First-principles data

Q: What does PW6B95-D3(BJ)//ωB97X-D3(BJ) give for the pre-reaction complex of the gas-phase protolysis GaF3 + CH3CH2OH → Ga(CH3CH2O)F2 + HF (spin multiplicity 1) (remark: not checked against measurements)?
A: The enthalpy change from the free reactants at 298 K is -123.7 kJ/mol.

Q: What does harmonic transition-state theory on RPBE//rev-vdW-DF2 give for the CH3CH* + O* → CH3C* + OH* step on the (100) surface of Ir (remark: a lower minimum lies just before the saddle)?
A: The log10 of the forward rate constant in s⁻¹ at 200 °C, per site at unit coverages is 9.5, the log10 of the forward rate constant in s⁻¹ at 300 °C, per site at unit coverages is 10.0 and the log10 of the forward rate constant in s⁻¹ at 400 °C, per site at unit coverages is 10.5.

Q: What does HSE06 hybrid DFT give for interstitial O atom in the vicinity of the a-HfO2/a-InGaZn4O7 interface (d = 1.0 Å from interface 2 into a-InGaZn4O7, bonding: 2 O (q = +2), 2 Hf + 1 Zn (q = -2)) (remark: one site in one model; a metastable level; this method missed its lab check; includes rebonding)?
A: The configuration-coordinate difference ΔQ between the +2 and +1 charge states is 14.0 amu^½ Å.

Task: estimate the r2SCAN+rVV10 result for the band of the Ga-O stretch of OH bonded to Ga (one mode per cell) at the reacting site after the step O-AlCl2* + H2O → O-AlCl(OH)* + HCl (earlier: AlCl3 monomer binds at O-H and loses Cl as HCl) on InGaZnO4 (amorphous, surface OH: 6.9 nm⁻²) (simulation cell of 1.2 nm²) (remark: such values missed their lab check in r2SCAN+rVV10; one small patch, and a learned potential made the glass; noisy force constants; the product may have lower forms).
Answer: harmonic vibrational frequency 605 cm-1

Task: estimate the HISS result for a pair made of a sulfur substitutional and an aluminum substitutional (S_Ge–Al_Ge) in diamond-cubic Ge (total magnetic moment 1 μB for q = 0 and 0 μB for q = -1) (remark: it has rearranged away from the named sites; one vibration describes it poorly; from an extrapolated curve; such barriers missed their lab check, and real ones can be far lower).
Answer: classical barrier for hole capture at charge state -1 (configuration-coordinate diagram) 0.03 eV

Q: What does DD-PBE0 on HSE06 geometries give for a pair made of substitutional silicon on the zirconium site and substitutional lanthanum on the zirconium site (Si_Zr–La_Zr) in monoclinic ZrO2 (P2_1/c) (charge 0, spin 1/2, about C1 symmetry, nucleus: La with 8 O at 2.22 to 2.94 Å, part of the defect, 4.59 Å from the atom with the most spin) (remark: a lower, rearranged state exists; the isotropic part lacks core polarization)?
A: The A_iso(¹³⁹La) is 21.0 MHz and the ¹³⁹La dipolar hyperfine term A_dip (A∥ = A_iso + 2A_dip) is 9.67 MHz.

Task: estimate the r2SCAN meta-GGA result for an O atom (bonded to 4 Zn; 2.97 Å from the defect) at an O vacancy holding one H (charge +1; as H on metal; the missing O was bonded to 4 Zn; nearest metals Zn at 1.9 Å, Zn at 2.0 Å, Zn at 2.1 Å, Zn at 2.7 Å and Zn at 3.4 Å) in non-crystalline In-Zn oxide of metal composition In:Zn = 1:3 (remark: not checked against measurements; a learned potential made the glass; without the cell's charged background, about 0.2 eV higher per unit of positive charge; with the core hole its sign may differ).
Answer: initial-state O 1s core-level binding energy shift relative to the O average in the defect-free film 0.29 eV and initial-state O 1s core-level binding energy shift relative to the same atom in the defect-free structure 0.43 eV

Task: estimate the RPBE on r2SCAN geometries result for dissolved In in Nb2N (P-31m) (rich limits set by the pure elements or spontaneous vacancies, ignoring other compounds) (remark: the same calculation in r2SCAN missed its lab check).
Answer: activation energy for Nb-vacancy-mediated diffusion at equilibrium under Nb-rich conditions, referenced to the most stable site 5.50 eV and Q (V_Nb mechanism, equilibrium, N-rich, from the most stable site) 4.28 eV

Q: What does PBEsol ΔSCF on r2SCAN+rVV10 geometries give for a C atom (bonded to 2 H, N and C; one of 6 alike) of intact adsorbed Ta(NtBu)(NEt2)3 on adsorbate-free Ru (0001) facet (adsorbed at an areal density of 0.63/nm²) (remark: not checked against measurements)?
A: The core-level C 1s binding-energy shift (relative to C bonded to 2 H, N and C in gaseous Ta(NtBu)(NEt2)3, a mean over 6 such atoms, after adding the adsorbate-free surface's work function) is -0.18 eV.

Task: estimate the PBEsol ΔSCF on r2SCAN geometries result for a pair made of an oxygen monovacancy and substitutional gallium on the aluminum site (V_O–Ga_Al) in alpha-Al2O3 (R-3c) (charge -2, atom: Al with 5 O at 1.87 to 2.11 Å and 1 Ga at 2.33 Å, 2.3 Å from the defect) (remark: such values missed their lab check, which had only other elements).
Answer: Al 2p core-level shift relative to the perfect crystal -2.47 eV

Task: estimate the ωB97M-V/SMD//B3LYP-D4 result for the aqueous cleavage of the Ge-Ge bond of GeH3-GeH3 (a cluster model of germanium) by HF2⁻ with NH4⁺ (3 extra explicit H2O, [preassociated etchant] = 1 M, direct route, no adduct) (remark: this method missed its lab check; the change with temperature is unreliable; ωB97M-V's barriers for Ge and SiGe are far above those from measured etch rates).
Answer: Gibbs free energy barrier at 80 °C (largest rise from the reactants or any preceding minimum) 153.8 kJ/mol and log₁₀(k_TST/s⁻¹) per bond (80 °C, [preassociated etchant] = 1 M) -9.9

Task: estimate the r2SCAN meta-GGA result for cleavage fracture along a (100) sheet of H_i defects in Cu (Fm-3m) (H areal density 3.92 nm⁻², i.e. 1 per 4 in-plane primitive cells, uncharged cell, interlayer spacing 1.79 Å at the cut).
Answer: energy per unit area to pull the two half-crystals rigidly apart by 0.25 Å 0.238 J m-2, energy per unit area to pull the two half-crystals rigidly apart by 0.45 Å 0.621 J m-2, energy per unit area to pull the two half-crystals rigidly apart by 0.55 Å 0.833 J m-2, energy per unit area to pull the two half-crystals rigidly apart by 0.65 Å 1.045 J m-2, energy per unit area to pull the two half-crystals rigidly apart by 0.9 Å 1.540 J m-2 and energy per unit area to pull the two half-crystals rigidly apart by 1.4 Å 2.280 J m-2

Task: estimate the r2SCAN on r2SCAN+rVV10 geometries result for a surface Hf atom (bonded to 6 O, and to O of the adsorbate; 1.3 Å below the adsorbate-free surface's top heavy atom) beside intact adsorbed CF3COOH on clean (-111) face of HfO2 in the monoclinic phase (adsorbed at an areal density of 0.76/nm²) (remark: at best metastable, as a reacted form is lower; a bond of the surface opens).
Answer: ground-state Bader charge of Hf 2.64 e and final-state Bader charge of Hf, including the core-hole charge 2.79 e

Q: What does ωB97M-V/SMD//B3LYP-D4 give for the first transition state for oxidising the Si-Si bond of the cluster SiH2(SiH3)-SiH3 (modelling silicon) with HO2⁻ in water (4 further explicit waters, etchant at 1 mol/L, multistep oxidation; at this point: Si-O forms)?
A: The Wiberg bond index (WBI) for the Si-Si bond to the departing group is 0.99, the charge of the central Si in Knizia's intrinsic atomic orbital scheme is 0.20 e and the IAO atomic charge on the departing Si atom is 0.45 e.

Task: estimate the r2SCAN-D4//rev-vdW-DF2 result for gaseous Hf2(thd)2(OiPr)6 in the saturated vapor over solid Hf2(thd)2(OiPr)6 (molecular crystal, space group P-1, 1 formula unit per primitive cell, disorder removed by choosing one ordered configuration) (remark: the same calculation in rev-vdW-DF2 missed its lab check on differences between like compounds; melting and decomposition are ignored; this method overstates metal-organics' vapor pressures, on average over tenfold; a very soft mode may overstate the entropy and pressure).
Answer: mole fraction in the saturated vapor at a total pressure of 1 Torr 0.96

Task: estimate the LAK on r2SCAN geometries result for an O atom (neighbours Ga at 1.83 Å (which has 4 O), In at 2.06 Å (5 O), In at 2.25 Å (6 O); H at 2.07 Å; 2.07 Å from the defect) at an O vacancy holding one H (charge -1; as H on metal; the missing O was bonded to 2 In and 2 Ga; nearest metals Ga at 1.6 Å, Ga at 1.7 Å, In at 2.5 Å, In at 2.9 Å and In at 3.5 Å) in amorphous indium gallium zinc oxide with an atomic ratio of In:Ga:Zn = 3:2:1 (remark: such values missed their lab check; a learned potential made the glass; metals trap two of the electrons, and in HSE06 such forms are almost never as stable as charge +1; includes a lasting rearrangement of the glass).
Answer: ¹⁷O quadrupolar coupling constant C_Q 6.58 MHz and η (EFG) 0.23